Calculated properties

We ran r2SCAN meta-GGA on Hf3NbFe8 (space group P3m1) and found that its B_0 is 151 GPa.